Task: estimate the PET-OMat-S (machine-learned potential) result for the (110) surface of Pt2Ni3 [I4/mmm] (3.8 Å film).
Answer: surface energy 2.06 J/m²

Q: What does DFT-r2SCAN give for a (100) slab of Ir3RhIn4 [I4/mmm, tetragonal] (slab thickness = 11.4 Å)?
A: The surface energy is 1.13 J/m².

Q: What does r2SCAN+rVV10 give for a (100) slab of SnS [I4/m, tetragonal] (slab thickness = 16.6 Å)?
A: The surface energy is 0.17 J/m².

Task: estimate the DFT-r2SCAN result for the (100) surface of Hg5Se2Te3 [I-4m2] (9.0 Å film).
Answer: surface energy 0.14 J/m²

Task: estimate the DFT-HSE06 result for a (100) slab of HfGeO4 [I4_1/amd, tetragonal] (slab thickness = 10.0 Å).
Answer: surface energy 0.90 J/m²

Task: estimate the mBEEF result for a (100) slab of BaMg2AuAg [I4mm, tetragonal] (slab thickness = 4.5 Å) (remark: doubtful: it includes the strain energy of another functional's geometry).
Answer: surface energy 0.66 J/m²

Task: estimate the DFT-PBEsol result for a (100) slab of La2Sb [I4/mmm, tetragonal] (slab thickness = 9.1 Å).
Answer: surface energy 0.91 J/m²

Q: What does DFT-PBEsol give for the (11-20) surface of NiPtBi2 [P-3m1] (8.5 Å film)?
A: The surface energy is 0.86 J/m².

Task: estimate the DFT-r2SCAN result for the (100) surface of NiAg2Zn5 [I4/mmm] (6.0 Å film).
Answer: surface energy 1.21 J/m²

Task: estimate the r2SCAN+SOC result for a (100) slab of PtCu2Al [I-4m2, tetragonal] (slab thickness = 7.5 Å) (remark: doubtful: it includes the strain energy of another functional's geometry).
Answer: surface energy 1.82 J/m²

Task: estimate the optB88-vdW result for the (100) surface of Mg2LaPd2 [I4/mmm] (10.3 Å film) (remark: doubtful: it includes the strain energy of another functional's geometry).
Answer: surface energy 1.08 J/m²

Task: estimate the DFT (LDA) result for a (100) slab of Mg2MnSe3 [Imm2, orthorhombic] (slab thickness = 4.2 Å) (remark: not the ground state; doubtful: it includes the strain energy of another functional's geometry).
Answer: surface energy 0.54 J/m²

Task: estimate the EAM (force field) result for a (101) slab of Pt4PdNi5 [P4/mmm, tetragonal] (slab thickness = 10.6 Å) (remark: doubtful: the cells may differ in a second way, such as a distortion that only some of them made, so their differences needn't come from the stated change).
Answer: surface energy 2.39 J/m²

Task: estimate the DFT-r2SCAN result for a (001) slab of pyrite-type GeN2 [Pa-3, cubic] (slab thickness = 11.7 Å).
Answer: surface energy 1.89 J/m²

Q: What does DFT-r2SCAN give for a (100) slab of MgAuBiTe3 [P2_1/m, monoclinic] (slab thickness = 8.4 Å)?
A: The surface energy is 0.09 J/m².

Q: What does optPBE-vdW give for a (100) slab of Ag2HgGeSe4 [I-42m, tetragonal] (slab thickness = 5.9 Å) (remark: doubtful: it includes the strain energy of another functional's geometry)?
A: The surface energy is 0.45 J/m².